Simulation summary

- clean w-ZnO(10-10), reaction ZnCl2(PMe3)* + PMe3(g) → ZnCl2(PMe3)2* at a top Zn atom (originally bonded to 3 O), simulation cell with a 1.34 nm² cross-section parallel to the surface: r²SCAN+rVV10 (remark: not checked against measurements; a state may be metastable) ΔE_rxn for the ligand-uptake step -1.28 eV
- Si-I, Pd–H complex (Pd_{Si}–H_{i}), charge +1, Cs symmetry, local vibrational mode: the highest of 2, mainly a stretch of Pd-H: RPBE at r²SCAN's lattice harmonic mode frequency ω (64-site supercell, Brillouin zone sampled at one point) 1448 cm-1